Calculated properties

According to r2SCAN, the (001) surface of PbOF in P-4m2 (another cut) (remark: perhaps lowered by a distortion) has a surface energy γ of 0.6 J/m². At the r2SCAN level, TlPd6Sr2(001) in C2/m (another cut) shows a surface energy γ of 0.9 J/m². At the r2SCAN level, Co2YbGe2(001) in I4/mmm (no spin) shows a surface energy γ of 1.4 J/m². According to r2SCAN, Ir2CoLuB2(001) in Cmmm (no spin) has a surface energy γ of 2.5 J/m².